Simulation summary

PET-MAD-S 1.6 (machine-learned potential) run on Cs2F2GaH4Li [C2/m], [001] axis strained uniaxially by +1% finished: average volume per atom = 16.8 Å³/atom
PET-OMat-S (machine-learned potential) run on FeNi3B2 [Fmm2] (remark: not the ground state) finished: average volume per atom = 8.8 Å³/atom
PBEsol run on As5B3Ga2 [R3m] finished: average volume per atom = 17.0 Å³/atom
AM05 run on NaAgLu2O4 [I-4m2] finished: average volume per atom = 13.3 Å³/atom
PBE+U run on Ag2C2FeO6 [R-3] finished: average volume per atom = 11.8 Å³/atom
PET-OMAD-S (machine-learned potential) run on MoN2 [P63/mmc] finished: average volume per atom = 9.3 Å³/atom
LDA run on InPbTe [R-3m] finished: average volume per atom = 36.2 Å³/atom
rigid-ion Morse (force field) run on Mn2ZrTiO6 [R3], +1.5% biaxial strain in the (0001) plane finished: average volume per atom = 12.1 Å³/atom
PET-OMAD-S (machine-learned potential) run on Ga2NP [P3m1] finished: average volume per atom = 15.5 Å³/atom
PBEsol run on Mg2CdZnO4 [P4/mmm] finished: average volume per atom = 10.6 Å³/atom
r2SCAN run on LaMgO4Ti [I4mm] finished: average volume per atom = 12.4 Å³/atom
Tersoff (force field) run on Ge4Si [Imma], +1.5% biaxial strain in the (001) plane finished: average volume per atom = 22.5 Å³/atom